HSE06 on r2SCAN geometries run on Si3Ge (space group P-4m2) in which Mn replaces 6.25% of the Ge atoms (7.5×10²⁰ cm⁻³), non-SOC calculation, ordered alloy host at its undoped r2SCAN lattice constants, periodic neutral impurity array (remark: not checked against measurements; its carriers are neither clearly free nor bound) finished: calculated minimum filled-to-empty band gap E_gap of the doped material across the Brillouin-zone sampling points = 0.102 eV
DFT (PBEsol) run on bare Mo(110), band of the C-H stretch of CH2 bonded to three Mo (the lower in wavenumber of 2 such; one mode per cell) at the reacting site after the step Me* → CH2* + H* (earlier: Me is adsorbed alone), 1.1 nm² cell (remark: such values missed their lab check in r2SCAN+rVV10; the product may have lower forms) finished: harmonic normal-mode frequency = 2326 cm⁻¹
optB88-vdW//rev-vdW-DF2 run on NiI* dissociation to Ni* and I* on the Al-terminated Ni2Al3(10-11) surface (remark: this method puts whole depositions too far uphill) finished: ΔE_rxn (species adsorbed separately) = 0.24 eV
r2SCAN meta-GGA run on monoclinic HfO2, (Zr_Hf + Cu_i) complex, charge +3, atom: Cu with 4 O at 1.82 to 1.83 Å and 2 Hf at 2.58 Å, part of the defect finished: net Bader charge on Cu in the ground state = 1.13 e